Calculated properties

Crystal; System; Functional; Remark; (+1/0) charge transition level above the VBM of 4H-SiC [eV]; EC − E(+1/0) for 4H-SiC [eV]; Thermodynamic charge-state transition energy (+1/0) measured from the valence band top of amorphous SiO₂ [eV]; Trap depth below the conduction band of amorphous SiO₂, +1/0 transition [eV]
threefold-coordinated C atom with one dangling bond and three Si neighbours, near the interface between SiO₂ and the polar (0001) and (000-1) faces of 4H-SiC (model no. 2); 0.9 Å into the 4H-SiC from interface 2, the C face, (000-1), of 4H-SiC against SiO2; DFT-HSE06; "one site in one model; one charge is only metastable; this method failed its lab check"; -0.25; 3.39; 2.47; 5.00